Calculations on the etch step (*NH)2(*O)Si(OH) + HF(g) → (*NH)(*O)SiF(OH) + *NH2 (HF breaking the Si-N back bond, with a neighbouring group of the surface as the proton's relay) on amorphous Si2N2O with 1.7 NH2, 3.4 OH and 3.4 NH per nm² (at the Si that starts bonded to O at 1.62, O at 1.66, N at 1.70 and N at 1.73 Å, whose 1.70 Å bond breaks, 1.18 nm² cell) with HSE06-D3(BJ)//r2SCAN+rVV10 (remark: one patch of a glass that a learned potential made; one site of one small amorphous model; the surface is metastable, as it has a lower form) yield a calculated pre-reaction bandgap of the thin slab with surface states of 5.19 eV, a highest occupied orbital energy of the initial slab on the absolute vacuum scale of -6.25 eV and a lowest unoccupied level of the slab relative to the vacuum level before reaction of -1.06 eV.
With DFT-r2SCAN, we obtain for B2 RhLu (r2SCAN-relaxed structure) an areal ballistic conductance for transport normal to the (001) plane of 0.470 ×10¹⁵ S/m², an areal ballistic conductance for transport normal to the (110) plane of 0.506 ×10¹⁵ S/m² and an areal ballistic conductance for transport normal to the (111) plane of 0.522 ×10¹⁵ S/m².
With HSE06+D3(BJ)//r2SCAN+rVV10, we obtain for a cluster of 4 rhodium atoms on the (101) face of α-cristobalite SiO2 bearing 4.9 silicon-bound CH3 groups per square nanometer (lowest-lying isomer found, unreacted with the support) (remark: the same calculation in r2SCAN+rVV10 missed its lab check; rests on an intact structure that is metastable against reacting with the surface) an average energy per atom needed to remove all atoms of the cluster from the surface to vacuum as free atoms of 2.26 eV and an energy cost of dividing into two surface-bound clusters with 2 and 2 atoms of 2.95 eV.
With optB88-vdW//rev-vdW-DF2, we obtain for SiIN(CH3)2 on the Si-terminated C49-TiSi2(021) surface (a < c < b) (remark: the same calculation in rev-vdW-DF2 missed its lab check) a formation energy, gas references CH4, NH3, SiH4, HI and H2 of -0.51 eV.
With PBE0-D3(BJ)//ωB97X-D3(BJ), we obtain for the gas-phase dissociative electron attachment e⁻ + WO(NMe2)2 → WO(NMe2) + NMe2⁻ (remark: not checked against measurements) a thermochemical reaction threshold ΔE(0 K) of 3.59 eV.
Calculations on the aqueous cleavage of the Si-O bond of Si(OSiH3)(OH)F-OSiH3 (a cluster model of SiO2) by F⁻ (3 further explicit waters, etchant at 1 mol/L, associative path) with ωB97M-V/SMD//B3LYP-D4 (remark: this method missed its lab check) yield a Gibbs free energy of the reactant complex relative to the separated reactants at 25 °C of 16.3 kJ mol⁻¹, a Gibbs energy of activation Δ‡G for TS1 measured from the isolated reactants (formation of the Si-F bond, 25 °C) of 25.1 kJ mol⁻¹, a G(adduct intermediate) − G(separated reactants) at 25 °C of 0.0 kJ mol⁻¹, a Gibbs free energy of TS2 (Si–O bond cleavage) relative to the separated reactants at 25 °C of 69.4 kJ mol⁻¹ and a relative free energy of the product complex (PC) at 25 °C, with the sum of the isolated reactants set to zero of 12.7 kJ mol⁻¹.
With rev-vdW-DF2, we obtain for surface-bound CH3CH2CHC on aluminum-terminated RuAl(100) (remark: this method missed its lab check) an E_f (vs. CH4(g), H2(g)) of 4.08 eV.
With transition-state theory on r2SCAN+rVV10, we obtain for the reaction Hf-N + H2O → Hf-OH + H-N of one molecule with one Hf-N bond in Hf2Si2O5N2 with an amorphous structure (for a representative 2.08 Å Hf–N bond, attacked Hf coordinated by 5 O and 2 N, leaving N by 1 Si and 2 Hf at 106° and 122° to the bond) (remark: not checked against measurements; a learned potential made the glass; other bonds change too; includes the molecule's move from another atom, where it may react more easily; the attacked bond doesn't fully break; no tunnelling or back reaction) a log10 of the attempt frequency in s⁻¹ at 25 °C, including the zero-point energy factor of 14.1, a log10 of the attempt frequency in s⁻¹ at 400 °C, including the zero-point energy factor of 13.5 and a log10 of the attempt frequency in s⁻¹ at 900 °C, including the zero-point energy factor of 13.4.
With ωB97M-V//ωB97X-D3(BJ), we obtain for the gas-phase silylation RhCl(PF3)2 + SiH2Cl2 → Rh(SiHCl2)(PF3)2 + HCl (remark: not checked against measurements) a 298 K enthalpy of the transition structure for elementary step 1 of 2 on the singlet PES relative to infinitely separated reactants of -87.0 kJ mol⁻¹.
Calculations on an H atom (neighbours Ga at 1.68 Å (which has 4 O), In at 1.94 Å (5 O); nearest O at 2.56 and 2.64 Å) at an O vacancy holding one H (charge -1; as H on metal; the missing O was bonded to 2 In and 1 Ga; nearest metals Ga at 1.7 Å, In at 2.1 Å, Zn at 2.7 Å, In at 3.4 Å and Zn at 3.5 Å) in amorphous In-Ga-Zn oxide (In:Ga:Zn = 4:2:3) with LAK on r2SCAN geometries (remark: such values missed their lab check, which had only other elements; a learned potential made the glass; it may ionize in a larger cell; metals trap two of the electrons, and in HSE06 such forms are almost never as stable as charge +1; includes a lasting rearrangement of the glass) yield a ²H quadrupole coupling constant C_Q of 0.071 MHz and a quadrupolar asymmetry of 0.17.
With DFT-PBEsol, we obtain for monoclinic (P21/c) HfO2 (clamped to the polar phase's (001) plane at +1% biaxial strain, in its own lowest orientation) (remark: not checked against measurements) a relative energy with respect to the ferroelectric Pca2_1 film of -58.2 meV per formula unit.
Calculations on Sr-doped m-Hf0.5Zr0.5O2 (P21/c), 3.12 cat% Sr, with 1.56% compensating O vacancies (epitaxial constraint: polar phase (111), biaxial strain +2%, orientation of lowest energy for this phase, 1 SQS, Zr16Hf15SrO63) with r2SCAN+rVV10 (remark: not checked against measurements) yield a mean static relative permittivity at constant strain of 19.8, an out-of-plane static permittivity at fixed strain, long axis about 55° and twofold axis about 55° from the film normal, with the normal inside the obtuse monoclinic angle of 20.9, an ε_∞ (mean) of 4.82, a smallest principal value of ε_r^S (static) of 16.9, an intermediate principal low-frequency dielectric constant at constant strain, ionic plus electronic of 20.9 and a highest principal static k value at fixed strain of 21.6.
With DFT-r2SCAN, we obtain for an O atom (bonded to 3 Ga; 3.96 Å from the defect) at an O vacancy (charge 0; the missing O was bonded to 2 Ga and 2 Zn; nearest metals Zn at 1.6 Å, Ga at 1.6 Å, Zn at 2.2 Å, Ga at 2.3 Å and Ga at 3.2 Å) in amorphous GaZnO_x (Ga/Zn = 5/1) (remark: such values missed their lab check; a learned potential made the glass) a C_Q(¹⁷O) of 5.78 MHz and a quadrupolar asymmetry of 0.82.
Calculations on Ca_W in 2H-WSe2 with r2SCAN+rVV10 yield a QTAIM charge of the Ca atom with the defect in the 0 charge state of 1.30 e, a QTAIM charge of the Ca atom with the defect in the -1 charge state of 1.29 e and a QTAIM charge of the Ca atom with the defect in the -2 charge state of 1.28 e.
With DFT-r2SCAN, we obtain for oxygen vacancy (V_O) in amorphous indium zinc oxide with In:Zn = 5:1 (Fermi level at the conduction band edge, relative to ½O2) (remark: a learned potential made the glass; not checked against measurements) a std. dev. over samples of the combined lowest formation energy and long-range migration barrier, charge +2 of 0.31 eV.
With vdW-DF2, we obtain for CoCp2 adsorbed on bare W(110) (adsorbed as the whole molecule, 0.88 per square nanometre) (remark: the same calculation in r2SCAN+rVV10 missed its lab check; partly dissociated, with a bond stretched by over 18%) an adsorption energy E_ads (negative = exothermic) of -2.46 eV.
Calculations on the reaction N-AlMe2* + N2H4 → N-AlMe(NHNH2)* + CH4 (co-reactant's ligand exchange; following N-H* + AlMe3 → N-AlMe2* + CH4; the grafted Al is bonded to one N and one NH2 of the surface) on AlN(10-10) with Al-NH2 and N-H surface groups, one on each top Al and N atom (A = 0.93 nm² per surface cell) with rev-vdW-DF2//r2SCAN+rVV10 (remark: r2SCAN+rVV10 missed its lab check on barriers; a higher saddle may lie on the way; the saddle covers only part of the step) yield an activation barrier relative to the adsorbed state of 1.94 eV, a saddle-point energy relative to the separated reactants of 1.48 eV, a reverse barrier from the adsorbed products of 2.24 eV and an overall energy barrier including desorption (largest rise from any state to a later one) of 1.94 eV.
Calculations on the F-43m phase of InP with Se-for-P substitution at 6.25% of the P positions (doping level 1.2×10²¹ cm⁻³) (periodically repeated neutral impurity, at the pure host's r2SCAN+rVV10 lattice constants, SOC not included) with HSE06 on r2SCAN geometries (remark: this method missed its lab check; the sampled k-points may miss some valleys) yield a height of the Fermi level above the valence band top of 2.428 eV, a shift of the absorption edge to higher energy of 1.171 eV, an optical (conductivity) effective mass of electrons of 0.291 m₀ and an ω_p (unscreened) of 2.41 eV.
Calculations on gaseous GeH3⁺ (singlet, cation of: germyl radical) with ωB97X-D3(BJ) yield a harmonic normal-mode frequency no. 1 of 6 counted from the lowest of 812 cm-1, a harmonic normal-mode frequency no. 2 of 6 counted from the lowest of 869 cm-1, a harmonic normal-mode frequency no. 3 of 6 counted from the lowest of 870 cm-1, a harmonic normal-mode frequency no. 4 of 6 counted from the lowest of 2253 cm-1, a harmonic normal-mode frequency no. 5 of 6 counted from the lowest of 2305 cm-1 and a harmonic normal-mode frequency no. 6 of 6 counted from the lowest of 2305 cm-1.
Calculations on the gas-phase dissociative ionization e⁻ + ZnEt(SiMe3) → ZnEt + SiMe3⁺ + 2 e⁻ with PBE0-D3(BJ)//ωB97X-D3(BJ) (remark: not checked against measurements) yield a thermochemical reaction threshold ΔE(0 K) of 8.95 eV.
With CCSD(T)//ωB97X-D3(BJ), we obtain for gas-phase negative ion formation via e⁻ + PtH2 → PtH + H⁻ (remark: not checked against measurements; includes a large, rough spin-orbit shift) a thermochemical reaction threshold ΔE(0 K) of 2.41 eV.
With HSE06 on r2SCAN geometries, we obtain for an O atom (bonded to 2 In, 1 Ga and 1 Zn at 1.97 to 2.22 Å) in amorphous In-Ga-Zn oxide (In:Ga:Zn = 2:3:1) (defect-free, quenched sample 2) (remark: such values missed their lab check; a learned potential made the glass) a C_Q(¹⁷O) of -1.70 MHz.
Calculations on gaseous Rh(MeCp)(CO)2 (name: dicarbonyl(methylcyclopentadienyl)rhodium) with ωB97M-V without VV10//ωB97X-D3(BJ) yield a total dipole moment of 2.65 D.
With DFT-HSE06, we obtain for a nearest-neighbor Cr_i–Al_Si pair in Si-I (charge 0, spin 5/2, about C3v symmetry, nucleus: Cr with 9 Si at 2.50 to 2.77 Å and 1 Al at 2.51 Å, part of the defect and with the most spin) a net spin within the atom's Voronoi cell of 3.978 electrons, a s-orbital spin population in the atom's PAW sphere of 0.033 electrons, a PAW-sphere p spin population of the atom of 0.038 electrons and a d-orbital spin population in the atom's PAW sphere of 3.723 electrons.